{"formula": "TiRuO4", "sg": "I41md", "xc": "r2SCAN", "ΔHf [eV per atom]": -2.22}
{"formula": "Cu2O9Sr3W", "sg": "#164", "xc": "r2SCAN+U", "max. atomic moment [μ_B]": 0.83, "magnetization [T]": 0.00, "energy of the lowest non-ferromagnetic order relative to the ferromagnetic state [meV per magnetic atom]": -207}